Computed values

Task: estimate the HISS result for NbVMoSi2 (space group Cmmm).
Answer: average volume per atom 14 Å3/atom

Task: estimate the r²SCAN result for cadmium substituting for lithium (CdLi) in Li2SrSnSe4 (space group I-42m) (1 in 8).
Answer: substitutional energy 2.6 eV

Q: What does r2SCAN+D3(BJ)-ATM give for Ti4V2C3N3 (space group P4mm)?
A: The density of states within about 0.4 eV of the Fermi energy is 0.407 states/eV per atom.

Q: What does HSE give for Ba3Sc2Bi4 (space group C2/m)?
A: The computed minimum direct band gap is 0.985 eV.

Q: What does GGA-PBEsol give for RbKSe5 (010) (space group Cm) (8.4 Å film)?
A: The computed minimum direct band gap is 1.009 eV.

Task: estimate the WC result for ordered Ga0.4Al0.6P0.6Sb0.4 (010) (space group Imm2) (10.1 Å film) (remark: doubtful: it includes the strain energy of another functional's geometry).
Answer: γ_surf 0.9 J/m2

Q: What does r²SCAN give for nitrogen substituting for oxygen (NO) in CdGeTeO6 (space group P312) (1 in 18)?
A: The computed widest band gap in the vicinity of the Fermi level is 1.626 eV and the computed energy gap between occupied and unoccupied states is 1.626 eV.

Task: estimate the HSE result for Ti2Ru (110) (space group Cmcm) (8.9 Å film).
Answer: computed bandgap 0.0 eV

Task: estimate the PET-OMat-S (machine-learned potential) result for a neutral antimony vacancy defect (VSb) (site 2 of 5) in ordered In0.125Ga0.875As0.375Sb0.625 (space group Pm) (32-atom cell, from the pure elements).
Answer: E_f 1.8 eV

Task: estimate the r²SCAN result for neutral interstitial sulfur (S_i) in ordered Cd0.5Hg0.25Zn0.25S (space group I-4) (32-atom cell, from the pure elements).
Answer: E_f 1.6 eV

Q: What does HSE give for antimony substituting for lead (SbPb) (site 3 of 8) in ordered PbS0.625Se0.375 (space group P1) (1 in 16) (remark: doubtful: this method may have relaxed the cell to another structure than the given one)?
A: The computed widest band gap in the vicinity of the Fermi level is 0.882 eV.

Q: What does GGA-PBEsol give for CaPbSn2Te2S2 (space group Imma)?
A: The heat of formation is -0.7 eV atom⁻¹.

Task: estimate the r²SCAN result for nickel substituting for palladium (NiPd) (site 3 of 3) in Ti4Pd5Zn (space group P4/mmm) (1 in 20).
Answer: unit cell dimension a 2.834 Å, unit-cell edge length c 18.71 Å and mean dopant–neighbour distance over the 12 closest atoms 2.704 Å

Task: estimate the HSE result for chlorine substituting for sulfur (ClS) (next to 1 Bi and 2 In) in Bi2InS4I (space group C2/m) (1 in 24) (remark: doubtful: it includes the strain energy of another functional's geometry).
Answer: substitutional energy 0.4 eV

Task: estimate the HSE result for ordered Mg0.25Zn0.625Cd0.125Se (space group P-42m) (middle pair).
Answer: minimum Cd–Cd separation 5.808 Å

Q: What does PET-MAD-S 1.6 (machine-learned potential) give for zirconium substituting for hafnium (ZrHf) in Hf2TaRu (space group P4/mmm) (1 in 16)?
A: The substitutional energy is 0.2 eV.